Simulation summary

SrTiO3/K0.5Ag0.5Ta0.25Nb0.75O3 heterostructure on a (001) SrTiO3 substrate | a dielectric-dependent hybrid + spin-orbit coupling | barrier height for holes going from SrTiO3 to K0.5Ag0.5Ta0.25Nb0.75O3 -0.209 eV | calculated bandgap of SrTiO3 3.447 eV | calculated bandgap of K0.5Ag0.5Ta0.25Nb0.75O3 2.705 eV
I41/a CaMoO4(001) on R-3m Bi2GeTe4(0001) | r2SCAN+rVV10 | work of separation 0.27 J m⁻² | d_min (film–substrate) 3.18 Å | dipole potential step across the interface 0.26 eV
Pm-3m TmTl(110) on Ia-3 La2O3(110) | r2SCAN+rVV10 (remark: this method failed a lab check: work of separation) | work of separation 1.51 J m⁻²
Pm-3m HoMg(111) on P63/mmc InSe(0001) | r2SCAN+rVV10 with HSE06 band edges (remark: this method failed a lab check: a barrier's change between two metals on one substrate; 4f levels left out) | n-type Schottky barrier height 0.79 eV | p-type Schottky barrier height 0.33 eV
pyrite-type PdSb2(100)/olivine-type Ca2GeO4(101) junction | r2SCAN+rVV10 | d_min (film–substrate) 2.05 Å | dipole potential step across the interface 1.85 eV
Fm-3m ZrO2(110) on P3121 Te(10-10) | r2SCAN+rVV10 | work of separation 0.52 J m⁻² | d_min (film–substrate) 2.38 Å | dipole potential step across the interface -0.81 eV
cubic YNiBi(100)/cubic SrTe(100) heterojunction | r2SCAN+rVV10 with HSE06 band edges | barrier height for holes going from YNiBi to SrTe 1.98 eV | barrier height for electrons going from SrTe to YNiBi 0.00 eV
Pd3Zr on amorphous ZrO2 | r2SCAN with HSE06 band edges (remark: a learned potential made the glass; doubtful) | p-type Schottky barrier height 3.715 eV
Si(001)/Sc3Si5(11-20) heterointerface with Sb atoms occupying Si sites, 1.12×10¹⁴ atoms/cm² | HSE06 (remark: an idealized interface; the same calculation in r2SCAN failed its lab check) | E(impurity at interface) − E(impurity in bulk Si) -1.56 eV | E(solute at interface) − E(solute in bulk Sc3Si5) -0.46 eV | dopant energy difference (Sc3Si5 interior minus Si interior) -1.09 eV | n-SBH shift relative to the undoped interface -0.03 eV
Pnma Sb2S3(100) on I-42d ZnGeP2(110) | r2SCAN+rVV10 | work of separation 0.54 J m⁻² | d_min (film–substrate) 2.13 Å | dipole potential step across the interface -0.44 eV
1L-antimonene/1L-ZnPS3 | r2SCAN+rVV10 with HSE06 band edges | barrier height for electrons going from ZnPS3 to antimonene -0.030 eV
cubic NiMnSb(111)/tetragonal ZrO2(101) junction | r2SCAN+rVV10 | d_min (film–substrate) 1.90 Å | dipole potential step across the interface -0.70 eV